PtAlF$_6$ (C2/m) by vdW-DF-cx -> density of states within about 0.2 eV of the Fermi level 0.679 states/eV per atom